First-principles data

crystal; space group; system; theory; remark; result
4H-SiC; P63mc; C on Si's site next to interstitial H, 4H polytype, charge +1, on the Si site with 4 C at 1.88 to 1.89 Å, atom: C with 1 H at 1.09 Å and 3 Si at 1.85 to 1.86 Å, 1.1 Å from the defect; r²SCAN ΔSCF; "such values missed their lab check; it made C-H's shift too negative"; "core-level C 1s binding-energy shift (relative to the same site in the perfect crystal) 0.15 eV; core-level C 1s binding-energy shift (relative to the mean over C's sites in the perfect crystal) 0.12 eV"
α-cristobalite SiO₂(101) surface with 4.9 single silanol groups per nm²; -; "band of the O-H stretch of hydrogen-bonded OH bonded to Si (the higher in wavenumber of 2 such; one mode per cell) at the reacting site after the step O-H* + Mo(NtBu)2(NMe2)2 → O-Mo(NtBu)2(NMe2)* + HNMe2, 1.6 nm² cell"; r²SCAN+rVV10; the product may have lower forms; "mean length of the stretching bonds 0.973 Å; Cartesian force constant between the bond's two atoms (along the bond) 45.1 eV/Å²; hydrogen-bond length from H to O 2.15 Å"
ordered Hf₀.₅Zr₀.₅O₂; Pc; (Mg_Hf + Hᵢ) complex, polar orthorhombic phase, Hf and Zr in alternate (001) planes, charge -1, C1 symmetry; PBEsol at r²SCAN's lattice; -; "bond length H-O (at the defect) 0.987 Å; distance H···O (to the nearest acceptor that the defect's H faces) 2.046 Å"
Nb(N(CH₃)₂)5* on Si-terminated NbSi₂(101̄2); -; -; rev-vdW-DF2; -; "zero-point energy change on adsorption 0.02 eV; net Bader charge on the adsorbate 0.05 e; work function change on adsorption (one adsorbate per 2.05 nm²) -0.67 eV; highest harmonic wavenumber of the adsorbate 3060 cm-1"
hydroxylated m-ZrO₂(1̄11), bridging OH coverage 4.5 nm⁻²; -; "reaction O-H* + MoO2Cl2 → O-MoO2Cl* + HCl at a full inhibitor layer of bis(dimethylamino)dimethylsilane (bound by SiMe2(NMe2)2 + H* → SiC4H12N* + C2H7N; 2.3 per nm²), less one molecule per cell,, 1.33 nm² cell"; r²SCAN+rVV10; not checked against measurements; "reaction energy (from the separated reactants to the adsorbed products) -2.49 eV; reaction energy (from the separated reactants to the separated products) -2.07 eV"
gas-phase dissociative ionization e⁻ + Me2CO → CH3C(O)CH2 + H⁺ + 2 e⁻; -; parent molecule: acetone; CCSD(T)//ωB97X-D3(BJ); -; thermochemical threshold energy at 0 K 17.71 eV
splitting of chemisorbed SiClI₃ into adsorbed SiI₃ and a chlorine adatom on Si-terminated MoSi₂(112) with the tetragonal structure; -; -; RPBE//rev-vdW-DF2; "the barrier may be far too high, as the path may not begin at the reactant's lowest pose; DFT didn't follow the whole path; an earlier saddle may be higher"; energy of the transition state relative to the gas-phase reactant 0.08 eV
amorphous Al2O3 on amorphous InGaZnO4; -; "Ga atom (bonded to 1 N at 1.89 Å and 4 O at 1.91 to 2.15 Å; bonded to the added N; 1.0 Å into the amorphous InGaZnO4 from the interface) at an O vacancy with added N (charge -1; 0.1 Å into the amorphous InGaZnO4 from the interface) in a stack"; HSE06 ΔSCF; "atoms' shifts narrowly missed their lab check; one small model of the interface; includes a wider rearrangement of the stack"; core-level Ga 2p binding-energy shift (relative to the same atom without the defect) -0.62 eV
exit-channel complex of the gas-phase MoO₂Cl₂ + AlH(CH₃)₂ → MoH(O)₂Cl + Al(CH₃)₂Cl ligand exchange; -; singlet; PW6B95-D3(BJ)//ωB97X-D3(BJ); not checked against measurements; enthalpy at 298 K relative to the separated reactants -155.2 kJ/mol
zero-bias MIM junction of FE Hf₀.₅Zr₀.₅O₂(001) (Pca2_1) with Mo(110) on both sides; -; 6 cation planes thick, ordered alloy, bcc Mo strained to fit the film, abrupt single-domain model, polarization counted from cubic fluorite, at the interface that the polarization points toward; r²SCAN+rVV10; "not checked against measurements; the film reconstructed here"; "areal density of contacts from the film's Zr to the electrode's Mo 13.9 per nm²; shortest length of contacts from the film's Zr to the electrode's Mo 2.80 Å; mean length of contacts from the film's Zr to the electrode's Mo 3.18 Å"
amorphous In-Ga-Zn oxide (In:Ga:Zn = 3:1:1); -; "O atom (neighbours In at 2.18 Å (which has 5 O), In at 2.22 Å (5 O), In at 2.36 Å (6 O), In at 2.39 Å (5 O); 2.61 Å from the defect) at an O vacancy holding one H (charge +1; as H on metal; the missing O was bonded to 3 In and 1 Ga; nearest metals Ga at 2.0 Å, In at 2.3 Å, In at 2.4 Å, In at 2.5 Å and In at 2.9 Å)"; LAK ΔSCF on r²SCAN geometries; "not checked against measurements; a learned potential made the glass; without the cell's charged background, about 0.2 eV higher per unit of positive charge"; core-level O 1s binding-energy shift (relative to its element's mean in the defect-free film) -0.26 eV
amorphous oxide with a metal composition of In:Ga:Zn = 1:3:6; -; "O atom (neighbours Ga at 1.89 Å (which has 4 O), Ga at 1.90 Å (3 O), Zn at 2.22 Å (4 O), Zn at 2.32 Å (5 O); 2.78 Å from the defect) at an O vacancy (charge +1; the missing O was bonded to 2 Ga and 1 Zn; nearest metals Ga at 1.8 Å, Zn at 2.2 Å, Ga at 2.3 Å, Zn at 3.1 Å and Ga at 3.1 Å)"; HSE06 on r²SCAN geometries; "not checked against measurements; a learned potential made the glass; it may ionize in a larger cell; this form is never the stable one in HSE06"; "isotropic ¹⁷O hyperfine coupling -87.0 MHz; principal ¹⁷O hyperfine value (smallest in size) -73.0 MHz; principal ¹⁷O hyperfine value (middle in size) -74.0 MHz; principal ¹⁷O hyperfine value (largest in size) -113 MHz"
one Ru atom inserted into a silicon-rich a-SiN:H network containing 13% hydrogen; -; mean over cells' lowest sites; DFT (r2SCAN); "not checked against measurements; the glass is a bond-switching model"; "transition level above valence band (+2/+1) 0.05 eV; transition level above valence band (+1/0) 0.25 eV; transition level above valence band (0/-1) 2.31 eV"
OH-covered a-InGaZnO₄ with 6.9 OH sites per nm²; -; reaction O-H* + InCl3 → O-InCl2* + HCl (first ligand exchange), 1.16 nm² cell; r²SCAN+rVV10; one patch of a glass that a learned potential made; "zero-point correction to the activation barrier (from the adsorbed state) -0.11 eV; zero-point correction to the transition-state energy (relative to the separated reactants) -0.07 eV; zero-point correction to the adsorption energy before reaction 0.04 eV; zero-point correction to the reaction energy (from the separated reactants to the separated products) -0.12 eV"
In-Zn-O in the amorphous phase (In:Zn at. ratio 1:1); -; O atom (bonded to 4 Zn at 1.89 to 1.98 Å), defect-free, quenched sample 1; HSE06 on r²SCAN geometries; "such values missed their lab check; a learned potential made the glass"; quadrupole coupling C_Q of ¹⁷O 2.14 MHz
substitutional I on the Si site 3.5 Å below the Ni-terminated δ-Ni₂Si(100) surface; -; axes b < a < c, I relaxes off the site; BEEF-vdW on rescaled rev-vdW-DF2 geometries; "the same calculation in rev-vdW-DF2 missed its lab check on pure metals; the clean slab may be magnetic; a host atom moved far off its site"; substitution energy (I taken from gaseous HI minus ½ H2, Si returned to solid Si) 3.66 eV
Ni-doped polar orthorhombic HfO₂ (Pca2₁) with Ni on 3.12% of cation sites and charge-compensating vacancies on 1.56% of O sites; -; stress-free, one quasi-random Hf31NiO63 cell, uniform polarization reversal through the tetragonal structure; HSE06 on r²SCAN+rVV10 geometries; "not checked against measurements; the tetragonal structure is distorted"; switching barrier 68.9 meV per formula unit
Mo–I bond scission of MoI* to Mo* + I* over the Si termination of Mo₃Si(110); -; -; RPBE//rev-vdW-DF2; this method puts whole depositions too far uphill; reaction energy (each species adsorbed separately) 0.89 eV
gaseous BrF2; -; name: bromine difluoride; CCSD(T)//ωB97X-D3(BJ); not checked against measurements; "vertical ionization energy 12.01 eV; adiabatic ionization energy 10.42 eV; vertical electron affinity 3.70 eV; adiabatic electron affinity 4.59 eV; anion vertical detachment energy 4.84 eV"
O vacancy decorated with 2 F atoms near the amorphous HfO₂/amorphous In₂O₃ interface; -; 2.0 Å into the amorphous HfO2 from interface 1; DFT (r2SCAN); "one site in one model; a lower structure may be missing; not checked against measurements"; "passivation reaction energy (negative if exothermic) exchanging atoms with F2 molecules (Fermi level at mid-gap of amorphous In2O3) -5.91 eV; passivation reaction energy (negative if exothermic) from 2 HF, releasing H2 (Fermi level at mid-gap of amorphous In2O3) -0.27 eV"
amorphous oxide with a metal composition of In:Ga:Zn = 2:1:1; -; "O atom (neighbours In at 2.05 Å (which has 4 O), Ga at 2.07 Å (5 O), In at 2.14 Å (5 O), In at 2.40 Å (6 O); 3.67 Å from the defect) at an O vacancy holding two H (charge 0; as two H on metals; the missing O was bonded to 4 In; nearest metals In at 1.9 Å, In at 2.4 Å, In at 2.6 Å, In at 3.5 Å and In at 3.6 Å)"; LAK ΔSCF on r²SCAN geometries; "not checked against measurements; a learned potential made the glass; includes a lasting rearrangement of the glass"; core-level O 1s binding-energy shift (relative to its element's mean in the defect-free film) 0.63 eV
the transition state of the gas-phase ligand exchange Al(CH3)3 + Si2H6 → AlH(CH3)2 + CH3SiH2SiH3; -; singlet path; ωB97X-D3(BJ); -; "Si-C distance (forming bond) 2.24 Å; Si-C Mayer bond order (forming bond) 0.56"
neutral He atom interacting with a neutral Te atom in vacuum; -; lowest electronic state found, classical scattering by the repulsive part of the potential, Te striking He at rest, by laboratory energy; scalar-relativistic r²SCAN; not checked against measurements; "nuclear stopping cross section (at 3288 eV) 353 eV Å²; nuclear stopping cross section (at 9864 eV) 534 eV Å²; nuclear stopping cross section (at 32879 eV) 715 eV Å²; nuclear stopping cross section (at 98638 eV) 800 eV Å²"
reaction Al(dmap)I2* → AlI2* + dmap* on Al/Ni-terminated NiAl(110); -; dmap: 1-dimethylamino-2-propoxide; RPBE//rev-vdW-DF2; "this method puts whole depositions too far uphill; a bond is so stretched that an adsorbate may be little more than its pieces"; reaction energy (each species adsorbed separately) 0.26 eV